Ta2ZrVN4 (P4mm) / MACE-MPA-0 (machine-learned potential) (remark: not the ground state) / B0 304 GPa
NaLa₂TaO₆ (R3, rhombohedral) / MACE-MPA-0+D3(BJ) (machine-learned potential) / B0 70 GPa
Cu₆SnWSe₈ (F4̄3m, cubic) / GGA-PBEsol / B0 55 GPa
SrCdOTe (Cmc21) / MACE-MPA-0+D3(BJ) (machine-learned potential) / B0 44 GPa
KSrHgP (F4̄3m, cubic) / GGA-PBEsol / B0 34 GPa
HfW₄VN₆ (P3m1, trigonal) / GGA-PBEsol (remark: not the ground state; doubtful) / B0 358 GPa
MnAlSi (I4mm) / HISS / B0 207 GPa
Cu₂Ag₂In (Cm, monoclinic) / PET-OMAD-S (machine-learned potential) (remark: doubtful: it relaxed to a cell whose proportions differ from the given one's by over 8%) / B0 112 GPa
InBiTe2 (C2/m) / GGA-PBEsol / B0 31 GPa
CuAgIn (Cc, monoclinic) / PET-OMat-S (machine-learned potential) / B0 76 GPa
Ba₂CuIrGe₆ (Amm2, orthorhombic) / GGA-PBEsol / B0 77 GPa
Cu2CrScO4 (C2/m) / r²SCAN / B0 161 GPa